Simulation summary

We ran DFT (PBEsol) on AuAg4 (space group I4/m) and found that its K0 is 130 GPa.

We ran rVV10 on HfZr2NbTe8 (space group P2/m) and found that its K0 is 31 GPa.

We ran DFT (LDA) on L12 TaRh3 (space group Pm-3m) and found that its K0 is 315 GPa.

We ran DFT (r2SCAN) on TiTaFeCo (space group F-43m) and found that its K0 is 185 GPa.

We ran PET-OMat-S (machine-learned potential) on Hf2IrSi2 (space group P4/mbm) and found that its K0 is 178 GPa.

We ran DFT (r2SCAN) on LaVS4 (space group I41/a) and found that its K0 is 64 GPa.

We ran EAM (force field) on FeNi5Pd (space group Imm2) and found that its K0 is 157 GPa.

When Y3ScAl4O12 (space group Pm) is calculated with DFT (r2SCAN), the K0 is 215 GPa.